First-principles data

Compound & Case & Functional & Remark & ΔE relative to the polar Pca2_1 film [meV per formula unit] \\
\hline
yttrium-doped ZrO2 in the polar Pca2_1 phase, Y on 6.25% of cation sites with compensating V_O on 1.56% of O sites & lattice-matched to the polar phase's (001) plane under -3% biaxial strain, own minimum-energy orientation, cation disorder from a single Zr30Y2O63 SQS & DFT-PBEsol & not checked against measurements & -58.2 \\